La₃Ir₂Sn₇ [Cmmm, No. 65] / r2SCAN / Vzz at the Ir nucleus -3.88 ×10²¹ V/m² / asymmetry parameter of the electric field gradient at Ir 0.18 / modulus of the iridium nuclear quadrupole coupling e²Qq/h 76.5 MHz / highest NQR transition frequency for Ir 38.4 MHz